DFT results

* OH-terminated amorphous SiO₂ (4.1 OH nm⁻²), band of the antisymmetric deformation of CH3 bonded to O (4 modes per cell) at the reacting site after the step O-H* + O-Hf(OMe)3* → (O)2Hf(OMe)2* + MeOH (earlier: Hf(OMe)4 monomer binds at O-H and loses OMe as MeOH), cell covering 1.5 square nanometres: r2SCAN+rVV10 (remark: such values missed their lab check in r2SCAN+rVV10; one small patch, and a learned potential made the glass; the product may have lower forms) lowest harmonic frequency in the band 1485 cm⁻¹, highest harmonic frequency in the band 1503 cm⁻¹, harmonic vibrational wavenumber for light polarised along the surface normal 1494 cm⁻¹, ω_harm (E ∥ surface) 1489 cm⁻¹
* bare Ru(0001), band of the symmetric C-H stretch of CH3 bonded to three Ru (2 modes per cell) at the reacting site before the step AlMe2* → AlMe* + Me* (earlier: AlMe3 monomer dissociates at its bond to Me), 1.0 nm² cell: r2SCAN+rVV10 (remark: such values missed their lab check in r2SCAN+rVV10; one Me had left the Al atom beforehand, which the equation doesn't show; other bonds also changed, which the equation doesn't show) lowest harmonic frequency in the band 2754 cm⁻¹, highest harmonic frequency in the band 2773 cm⁻¹